Simulation summary

Compound & Symmetry & System & Functional & Result \\
\hline
TaCo2Ni & #166 & - & PBEsol+DMFT & max. long-lived d moment (PM state) 0.223 μB; maximum equal-time d-shell moment 1.435 μB; quasiparticle mass enhancement 1.475 \\
V2MnCo9 & #123 & - & PBEsol+DMFT & max. long-lived d moment (PM state) 1.782 μB; maximum equal-time d-shell moment 2.603 μB \\
MgMnC2O6 & R-3 & - & PBEsol+DMFT & max. long-lived d moment (PM state) 4.867 μB; maximum equal-time d-shell moment 4.880 μB \\
lithium niobite (LiNbO2) & - & - & PBEsol+DMFT & max. long-lived d moment (PM state) 0.013 μB; maximum equal-time d-shell moment 1.512 μB \\
ZrCo2P2 & P-3m1 & (11-20) surface, 7.3 Å film & PBEsol+DMFT & max. long-lived d moment (PM state) 0.481 μB; maximum equal-time d-shell moment 1.455 μB; quasiparticle mass enhancement 1.448 \\
MnAsSe & - & (001) film, ca. 8 Å thick, in the ordered crystal's own setting, outermost As sites occupied by Bi & PBEsol+DMFT & max. long-lived d moment (PM state) 3.256 μB; maximum equal-time d-shell moment 3.463 μB \\
Hf2CoNi6 & - & (001) film, about 12 Å thick (on the ordered crystal's own axes), with Ru for the outermost Ni & PBEsol+DMFT & max. long-lived d moment (PM state) 0.292 μB; maximum equal-time d-shell moment 1.562 μB; quasiparticle mass enhancement 1.372 \\
Na2MnSnSe4 & #82 & V_Na^{0} (site 1 of 2), 32-atom simulation cell & PBEsol+DMFT & max. long-lived d moment (PM state) 4.791 μB; maximum equal-time d-shell moment 4.814 μB \\
TaNbMo2P4 & #156 & Cl_P (site 3 of 8), Cl doping level: 12.5% & PBEsol+DMFT & max. long-lived d moment (PM state) 0.160 μB; maximum equal-time d-shell moment 1.811 μB \\
CoNi (10-11) surface & #166 & 8.5 Å thick film & PBEsol+DMFT & max. long-lived d moment (PM state) 1.212 μB; maximum equal-time d-shell moment 1.748 μB; quasiparticle mass enhancement 2.755 \\
MnCo2Sn & #225 & Ge_Co, Ge doping level: 12.5% & PBEsol+DMFT & max. long-lived d moment (PM state) 3.460 μB; maximum equal-time d-shell moment 3.623 μB \\
MoRh2Zn (1 1 0) surface & #123 & 3.9 Å thick film & PBEsol+DMFT & max. long-lived d moment (PM state) 0.229 μB; maximum equal-time d-shell moment 1.821 μB; quasiparticle mass enhancement 1.196 \\
TiHf2NbO8 & #25 & V_O^{0} (site 5 of 8), 24-atom simulation cell & PBEsol+DMFT & max. long-lived d moment (PM state) 0.223 μB; maximum equal-time d-shell moment 1.503 μB \\
Co2NiAg & #139 & - & PBEsol+DMFT & max. long-lived d moment (PM state) 1.513 μB; maximum equal-time d-shell moment 1.826 μB \\
Sc5Ti3N8 & R-3m & In substituting for Sc (site 1 of 3), 20% In & PBEsol+DMFT & max. long-lived d moment (PM state) 0.095 μB; maximum equal-time d-shell moment 1.375 μB \\
Z phase (NbCrN) & - & - & PBEsol+DMFT & max. long-lived d moment (PM state) 0.128 μB; maximum equal-time d-shell moment 1.915 μB \\